First-principles data

| Compound | Space group | Case | Theory | Shortest bond length of Ag at the dislocation core in the +1 charge state [Å] | Löwdin atomic charge of Ag at the dislocation core (defect charge state +1) [e] | Lowest-energy site to core center distance (q = +1) [Å] | Excess Voronoi volume, in the undecorated dislocation core, of the lowest-energy site for defect charge +1 [%] |
|---|---|---|---|---|---|---|---|
| Si | Fd-3m | interstitial Ag at the perfect 60° dislocation, Burgers vector 1/2⟨110⟩, line along ⟨110⟩, glide plane (111), core structure: glide set, with a 5/7 ring and its core atoms paired along the line, one defect per 15.4 Å of line | r2SCAN meta-GGA | 2.63 | 0.74 | 0.6 | 3.5 |